First-principles data

transition-state theory on optB88-vdW//r2SCAN+rVV10 (no better than guessing on published processes) run on clean (111) surface of copper in comparison with amorphous Ta2O5 bearing 4.7 OH per square nanometer, initial uptake of HfI4 with no inhibitor, partial pressure of the precursor: 10 Pa (remark: r2SCAN+rVV10 missed its lab check on sticking probabilities; first steps on ideal surfaces, not a film's selectivity; one patch of a glass that a learned potential made; the slab has a lower form; this approach missed its lab check on selectivity; uptake on Cu(111) may be too high; uptake on Ta2O5 may be too high) finished: orders of magnitude by which uptake on Cu(111) is faster than on Ta2O5 at 150 °C = 0.0, orders of magnitude by which uptake on Cu(111) is faster than on Ta2O5 at 250 °C = 0.0, orders of magnitude by which uptake on Cu(111) is faster than on Ta2O5 at 350 °C = -0.8